DFT results

| crystal | system | functional | remark | Zn 2p XPS binding energy shift vs. the mean over Zn atoms in the defect-free film [eV] |
|---|---|---|---|---|
| amorphous InGaZnO4 (cooled at 270 K/ps) | Zn atom (neighbours O at 1.89, 1.90, 2.02 and 2.10 Å; nearest metal Ga at 2.73 Å; 2.56 Å from the defect) at interstitial H (charge +1; as a hydroxyl; nearest metals Ga at 2.4 Å, Zn at 2.4 Å, Zn at 2.6 Å, Zn at 2.9 Å and Zn at 3.2 Å) | LAK ΔSCF on r²SCAN geometries | not checked against measurements; a learned potential made the glass; without the cell's charged background, about 0.2 eV higher per unit of positive charge | 0.21 |